Simulation summary

With r²SCAN, we obtain for YNiRhIn in F-43m a shortest Ni–In bond length of 2.84 Å, a shortest Y–Ni bond length of 2.84 Å and a shortest Y–Rh bond length of 2.84 Å.
With r2SCAN+rVV10, we obtain for Bi1 Ca2 O1 Sb1 Sr2 in I4mm, #107 a pressure coefficient of the band gap dE_g/dP of -38.1 meV/GPa, a calculated band gap volume deformation potential of 1.86 eV, a calculated dE_g^dir/d ln V of 1.89 eV and a B of 48.7 GPa.
Calculations on Na2Hg(SO4)2 in C2/c with HSE06 yield a calculated minimum direct band gap of 4.72 eV, a calculated band gap with SOC of 4.21 eV and a calculated lowest direct energy gap with spin–orbit effects of 4.71 eV.
Calculations on La2GeAt2 in R-3m with r2SCAN+rVV10 yield a hole effective mass in the ab plane of 0.78 m_e and a hole effective mass along c of 8.9 m_e.
With r²SCAN, we obtain for Nb3CoB7 in Cmcm a mean Bader charge on niobium atoms of 1.44 e, a mean Bader charge on cobalt atoms of 0.21 e and a mean Bader charge on boron atoms of -0.65 e.
With r²SCAN, we obtain for B4 Ca1 Ru1 in Cmmm, #65 a mean atoms-in-molecules (AIM) basin volume for Ca of 10.8 Å3, a mean atoms-in-molecules (AIM) basin volume for Ru of 14.2 Å3 and a mean atoms-in-molecules (AIM) basin volume for B of 8.9 Å3.
Calculations on Bi1 Cu1 Ti1 in Pmma, #51 with r2SCAN+rVV10 yield a total magnetic moment per atom of 0.2 Bohr magnetons per atom.
Calculations on Co1 Ti5 Zn4 in P4/mmm, #123 with r²SCAN yield a DOS(EF) of 0.43 per eV per atom.
Calculations on CaMg2Rh in Cmcm with r²SCAN yield a L* of 82, an a* (CIELAB colour) of 0.00, a yellowness (b*) of 3 and a C*ab of 3.
Calculations on B3 Rh7 in P6₃mc, #186 with r²SCAN yield an average volume per atom of 12 Å³ per atom.
Calculations on Au7 Ca2 Mg12 in P-6, #174 with r²SCAN yield a mean Bader charge on calcium atoms of 1.44 e, a mean Bader charge on magnesium atoms of 1.49 e and a mean Bader charge on gold atoms of -2.96 e.
With r²SCAN, we obtain for Ga1 Ni2 Sc6 in Immm, #71 a Fermi-level DOS projected onto Sc 3d orbitals (per eV per Sc atom) of 0.84, a Fermi-level DOS projected onto Ni 3d orbitals (per eV per Ni atom) of 0.33, a Fermi-level DOS projected onto Ga 4s orbitals (per eV per Ga atom) of 0.013 and a Fermi-level DOS projected onto Ga 4p orbitals (per eV per Ga atom) of 0.18.
Calculations on Ga4 La2 Pd1 Pt3 in P-4m2, #115 with r²SCAN yield a resistivity–mean free path product along the worst axis of 38.5 ×10⁻¹⁶ Ω m².
Calculations on Cu1 Ni3 S8 Sn2 in Imm2, #44 with r²SCAN yield a total magnetic moment per atom of 0.1 Bohr magnetons per atom.
With r²SCAN, we obtain for Ag3 La2 Pd2 in C2/m, #12 a Pd quadrupolar coupling constant CQ (absolute value) of 232 MHz and a maximum palladium nuclear quadrupole resonance (NQR) frequency of 64.7 MHz.
Calculations on ZrTe2 in C2/m with r2SCAN+rVV10 yield a solar-weighted absorptance of an optically thick sample of 53 %, a VLT (10 nm film) of 35 %, a hyperbolic window width of 0.00 eV and an average interband dielectric loss factor ε″ over the 800–2500 nm band of 18.
Calculations on Hf1 Pt9 Zr2 in P4/mmm, #123 with r²SCAN yield a formation enthalpy of -1.1 eV per atom.
Calculations on Au3 In2 Pd1 in C2/m, #12 with r²SCAN yield a n(In 5p) per atom summed over filled states of 2.1 and a band center ε_5p − EF of occupied In states of -3.91 eV.
With r2SCAN+rVV10 shifted to the HSE06 gap, we obtain for Cs2 P2 Se6 in Immm, #71 a calculated onset–gap separation (E_onset − E_gap) of 0.26 eV, an E_onset (direct absorption, α = 10/μm) of 2.53 eV, an α_direct at λ = 589 nm of 2.5 per μm and an ideal solar cell efficiency η (thickness L = 0.5 μm, direct absorption) of 20.4 %.
Calculations on TlMn3(BO3)4 in C2 with r2SCAN+U yield a formation enthalpy of -2.2 eV per atom.
Calculations on B1 Ru2 Sn2 Sr1 in P4/mmm, #123 with r²SCAN yield an absorptive part of the interband relative permittivity at 0.5 eV of 10, an absorptive part of the interband relative permittivity at 0.75 eV of 13, an absorptive part of the interband relative permittivity at 1 eV of 30, an absorptive part of the interband relative permittivity at 1.25 eV of 18, an absorptive part of the interband relative permittivity at 1.5 eV of 15 and an absorptive part of the interband relative permittivity at 2 eV of 13.
Calculations on Ni7ZnSb2As2 in I4/mmm with r²SCAN yield a hyperbolic window width of 0.00 eV and an average interband dielectric loss factor ε″ over the 800–2500 nm band of 54.
With r²SCAN, we obtain for BaIrSn3 in I4mm a calculated energy gap of 0.0 eV.
With r²SCAN, we obtain for Co2 Ir1 Rh1 in P4mm, #99 a density of states at the Fermi energy including spin-orbit interaction of 1.11 per eV per atom and a binding energy per atom relative to free atoms (SOC included) of 5.18 eV per atom.